DFT results

| Compound | Space group | Functional | Remark | Energy of mixing ΔE<sub>mix</sub> (reference states: CuBSe<sub>2</sub> and AgBSe<sub>2</sub>, both in space group C2/m) [meV/atom] |
|---|---|---|---|---|
| AgCuB<sub>2</sub>Se<sub>4</sub> | P-1, no. 2 | GAM | doubtful: the cell and its end members may not have kept one structure | -14.77 |